DFT results

According to DFT-HSE06, monoclinic Ag<sub>2</sub>HgSe<sub>3</sub>SiTe (space group Cm, no. 8) has a calculated E<sub>g</sub> of 0.80 eV. At the DD-r²SCANH level, monoclinic CsHTe (space group P2<sub>1</sub>/m, no. 11) (at 0.5 GPa) shows a calculated E<sub>g</sub> of 3.79 eV. At the ωB97X level, SrTa2Sb2O11 (space group Cm) shows a calculated E<sub>g</sub> of 8.86 eV. According to rSCAN, tetragonal Li<sub>2</sub>Rb<sub>2</sub>SeTe (space group P4mm, no. 99) has a calculated E<sub>g</sub> of 2.72 eV. According to DSH, triclinic C<sub>6</sub>H<sub>12</sub>N<sub>2</sub>PdS<sub>4</sub> (space group P-1, no. 2) (-2% (100) biaxial strain) has a calculated E<sub>g</sub> of 4.87 eV. At the DFT-r2SCAN level, tetragonal CaO<sub>4</sub>W (space group I4<sub>1</sub>/a, no. 88) (+6.75% shear, axes [110] and [001]) shows a calculated E<sub>g</sub> of 4.47 eV. At the Hartree-Fock level, orthorhombic Ca<sub>2</sub>CdO<sub>3</sub> (space group Immm, no. 71) shows a calculated E<sub>g</sub> of 11.69 eV. According to CAM-B3LYP, monoclinic CuF<sub>2</sub>O<sub>3</sub>W (space group P2<sub>1</sub>/m, no. 11) has a calculated E<sub>g</sub> of 7.37 eV. According to DFT-PBEsol, monoclinic InN<sub>4</sub>ScY<sub>2</sub> (space group C2/m, no. 12) has a calculated E<sub>g</sub> of 0.87 eV. According to PBEsol+DMFT, monoclinic MnO<sub>4</sub>Zr (space group P2<sub>1</sub>/c, no. 14) has a calculated E<sub>g</sub> of 1.81 eV. According to HLE16, RbKTiCl6 (space group I-4, #82) has a calculated E<sub>g</sub> of 2.09 eV. At the optB88-vdW level, C4H20Cl6Ir2O6 (space group P-1) (-3% uniaxial strain along [100]) shows a calculated E<sub>g</sub> of 2.07 eV.